Q: What does LDA on r²SCAN geometries give for slip by 1/3[-12-10] on (10-10) in Os (space group P63/mmc) (remark: not checked against measurements)?
A: The unstable stacking fault energy γ_usf with relaxation only normal to the slip plane is 1632 mJ/m².

Task: estimate the r2SCAN result for interstitial Ar in beta-Si3N4 (space group P63/m).
Answer: Bader charge on Ar for defect charge state q = 0 -0.07 e

Task: estimate the r2SCAN result for Ti at the (10-11)[1-210] symmetric tilt grain boundary in hcp Ru (substituting on the most open Ru site, one solute atom per 0.66 nm²) (remark: this method missed its lab check).
Answer: segregation energy relative to a substitutional site in bulk Ru (negative = favorable segregation) -0.25 eV

Q: What does ωB97M(2) with measured sublimation enthalpies give for the reaction Ir(acac)(CO)2(g) + 1/2 SiH4(g) → Ir(s) + 1/2 SiH3OC(CH3)(CHC(CH3)(O))(g) + 2 CHCOH(g) + 1/2 CO2(g) (acac: acetylacetonate) (remark: the same calculation in ωB97M-V missed its lab check)?
A: The 298 K reaction enthalpy is 5.38 eV.

Q: What does r2SCAN give for migration of the Ar interstitial in scandium trialuminide (Al3Sc) (space group Pm-3m, #221) (in its equilibrium configuration Ar kicks out a host Al and occupies its site, at the rate-limiting transition state for 3D diffusion, Ar coordinated by 3 Al and 2 Sc, host Al displaced off-lattice)?
A: The q_Bader(Ar) is -0.53 e and the V_Bader(Ar) is 16.8 Å^3.

Task: estimate the LC-ωPBE-D3(BJ)/SMD//B3LYP-D4 result for the aqueous reaction SiH(OH)(NH2)(SiH3) + H2O2 → Si(OH)2(NH2)(SiH3) + H2O (undissociated molecules at 1 mol/L in pure water, no explicit solvent) (remark: checked against only a few measurements).
Answer: Gibbs free energy of reaction at 25 °C -443.6 kJ/mol

Q: What does PW6B95-D3(BJ)//ωB97X-D3(BJ) give for the reactant complex of the gas-phase abstraction Cu(iPr-amd) + OH → Cu(CH3CH(CH3)NC(CH2)NCH(CH3)CH3) + H2O (doublet; iPr-amd: N,N'-diisopropylacetamidinate) (remark: not checked against measurements)?
A: The enthalpy relative to the separated reactants at 298 K is -285.6 kJ/mol.

Task: estimate the PBEsol (partly with r²SCAN force constants) + T-matrix and Boltzmann transport result for B at the Zn position in wurtzite zinc oxide (q = +1, defect density 1×10²⁰ cm⁻³, without phonon-carrier scattering, orientational average) (remark: the same calculation in r2SCAN missed its lab check on dopants that give free carriers).
Answer: LTC at 300 K with the defect modelled solely by its mass difference ΔM 41.3 W/(m K)

Q: What does HSE06 on r²SCAN geometries give for an In atom (neighbours O at 2.10, 2.14, 2.19, 2.21 and 2.25 Å; nearest metal In at 3.23 Å; 4.96 Å from the defect) at an O vacancy (charge +1; the missing O was bonded to 1 In, 1 Ga and 2 Zn; nearest metals Ga at 1.9 Å, Zn at 2.2 Å, Zn at 2.3 Å, In at 2.5 Å and Zn at 3.3 Å) in InGaZnO4 with an amorphous structure (remark: not checked against measurements; a learned potential made the glass; it may ionize in a larger cell; this method's Ga and In couplings were 30 to 70% too small in two measured radicals; the isotropic part lacks core polarization; this form is never the stable one in HSE06)?
A: The isotropic hyperfine constant A_iso of ¹¹⁵In is 224 MHz, the ¹¹⁵In hyperfine coupling tensor principal component (smallest in magnitude) is 221 MHz, the principal ¹¹⁵In hyperfine coupling constant of intermediate magnitude is 221 MHz and the largest-magnitude principal value of the ¹¹⁵In hyperfine tensor is 231 MHz.

Task: estimate the r2SCAN result for an O atom (bonded to 1 Ga and 3 Zn; 3.07 Å from the defect) at an O vacancy (charge +2; the missing O was bonded to 4 Zn; nearest metals Zn at 2.2 Å, Zn at 2.3 Å, Zn at 2.5 Å, Zn at 2.6 Å and Zn at 2.7 Å) in amorphous In-Ga-Zn-O (In:Ga:Zn = 1:3:6) (remark: such values missed their lab check; a learned potential made the glass).
Answer: ¹⁷O quadrupolar coupling constant C_Q 3.37 MHz and quadrupolar asymmetry 0.30

Task: estimate the rev-vdW-DF2 result for P adatoms on the Si-terminated (011) surface of MnP-type RhSi (axes b < a < c) (1.58 nm² of surface per periodic cell) (remark: lies above a mixture of thinner and denser layers in rev-vdW-DF2).
Answer: work function at a coverage of 5.1 per nm² 5.00 eV and mean Bader partial charge summed over each adsorbate, at 5.1 adsorbates per square nanometer -0.34 e

Q: What does r²SCAN+rVV10 give for trifluoroacetylacetone (enol) adsorbed on bare Co(0001) (non-dissociative adsorption, θ = 1.19 nm⁻²) (remark: this method missed its lab check)?
A: The E_ads (negative for stable adsorption) is -1.65 eV.